DFT results

intermetallic Ir3Ni (P-6m2); r²SCAN; lattice parameter along the a axis: 2.705 Å; length of lattice vector c: 8.492 Å
HfTi3Nb2N6 (P4/mmm); r²SCAN; lattice parameter along the a axis: 3.085 Å; length of lattice vector c: 13.04 Å
PtZrSe2Te2 (P3m1), Sb-for-Se substitution (next to 3 Zr), 1 out of 8; r²SCAN+D3(BJ); lattice parameter along the a axis: 3.884 Å; length of lattice vector c: 11.68 Å; average of the 3 shortest interatomic distances from the doping site: 2.891 Å; relative variation of the volume per atom: -1.115 %
Bi2O2Te (I4/mmm), I substituting for Te, 1 in 5; r²SCAN; lattice parameter along the a axis: 4.012 Å; length of lattice vector c: 12.81 Å; average of the 22 shortest interatomic distances from the doping site: 3.784 Å; relative variation of the volume per atom: 1.332 %
HgGe2S2 (R-3m); r²SCAN; lattice parameter along the a axis: 3.600 Å; length of lattice vector c: 32.32 Å; crystal density: 5.630 g/cm3; average nearest-neighbor distance ⟨d_NN⟩: 2.656 Å; shortest interatomic contact: 2.420 Å
indium gallium antimonide In7GaSb8 (P-4m2); r²SCAN; lattice parameter along the a axis: 4.602 Å; length of lattice vector c: 26.02 Å
strontium gold bismuth selenide SrAuBiSe3 (P2_1/m); r²SCAN; lattice parameter along the a axis: 8.378 Å; b lattice parameter: 4.094 Å; length of lattice vector c: 10.04 Å
iron tantalum sulfide FeTa2S6 (C2/m); r²SCAN+rVV10; lattice parameter along the a axis: 12.09 Å; b lattice parameter: 3.288 Å; length of lattice vector c: 9.896 Å; crystal density: 5.854 g/cm3; average nearest-neighbor distance ⟨d_NN⟩: 2.352 Å; ∠(a, c) of the conventional cell: 118.3 °